Simulation summary

Experimentally, NaHSe (phase not stated) has a formation enthalpy of -27.8 kcal/mol (298 K). sodium hydrogen selenide in Pmn2₁ was studied in DFT-PBEsol, where its formation energy from the elements equals -0.58 eV/atom. Within DFT-HSE06, BaSrBiTaO₆ in R3 is found to have a formation energy from the elements of -2.56 eV/atom. Ba2Pd in Pa-3 was studied in DFT-r2SCAN, where its formation energy from the elements equals -0.41 eV/atom. NaLiRa₂F₆ in P4/mmm was studied in DFT-r2SCAN, where its formation energy from the elements equals -3.65 eV/atom. In the lab, KH (rock-salt, Fm-3m) shows a formation enthalpy of -57.7 kJ/mol, or -0.299 eV/atom (298 K). Within rev-vdW-DF2, CsCl-type potassium hydride in Pm-3m is found to have a formation energy from the elements of -0.22 eV/atom. CsNa₂LuF₆ in P2₁ was studied in DFT-r2SCAN, where its formation energy from the elements equals -3.51 eV/atom. LiSc₂O₃ in I4₁/amd was studied in DFT-r2SCAN, where its formation energy from the elements equals -3.21 eV/atom. Sr₂Cu₂Ga in P-3m1 was studied in DFT-r2SCAN, where its formation energy from the elements equals -0.23 eV/atom. Within r2SCAN+U, Li₉Cr₂F₁₅ in P-1 is found to have a formation energy from the elements of -3.14 eV/atom. Zr₃CdN in Pm-3m was studied in r2SCAN+rVV10, where its formation energy from the elements equals -0.93 eV/atom. Within DFT-r2SCAN, Zr₂TiVSb₂ in P-4m2 is found to have a formation energy from the elements of -0.65 eV/atom. Within r2SCAN+rVV10, Ca₂H₂Te in I4/mmm is found to have a formation energy from the elements of -1.17 eV/atom. Within DFT-r2SCAN, Ba2TmTaO6 in I4/m is found to have a formation energy from the elements of -3.53 eV/atom. ZrCu₂Si₂ in I4/mmm was studied in DFT-r2SCAN, where its formation energy from the elements equals -0.50 eV/atom. NaSr₂ReO₆ in P2₁/c was studied in DFT-r2SCAN, where its formation energy from the elements equals -2.53 eV/atom. Na₂CdCl₄ in Pbam was studied in r2SCAN+rVV10, where its formation energy from the elements equals -1.84 eV/atom.